Simulation summary

Formula & Space group & Case & Method & Result \\
\hline
cubic Sr$_{2}$RuInO$_{6}$ & Fm$\bar{3}$m & on the lattice of Sr2RuAlO6 & PBEsol & highest spin moment of any atom 1.551 Bohr magnetons \\
rhombohedral AgCuF$_{6}$ & R$\bar{3}$ & - & LDA & highest spin moment of any atom 0.000 Bohr magnetons \\
trigonal AcCuTeO$_{6}$ & P312 & - & AM05+U & highest spin moment of any atom 0.908 Bohr magnetons \\
NiZrF6 & Fm-3m & +1.5% biaxial strain in the (001) plane, other dimensions held & PBE0-1/3 & highest spin moment of any atom 1.844 Bohr magnetons; strain energy 5.122 meV/atom; ⟨σ$_{∥}$⟩ (tension positive) 3.251 GPa \\
Ba2CrVSO5 & I4mm & on the lattice of Ba2CrNbSO5 & HSE06 & highest spin moment of any atom 2.771 Bohr magnetons \\
Na2MnI5Br & I4mm & - & PBEsol & highest spin moment of any atom 3.135 Bohr magnetons \\
monoclinic MoGaOBr$_{4}$ & C2 & - & LDA & highest spin moment of any atom 0.840 Bohr magnetons \\
trigonal LiRuF$_{6}$ & P312 & -1.2% biaxial strain in the (0001) plane & LDA & highest spin moment of any atom 1.482 Bohr magnetons \\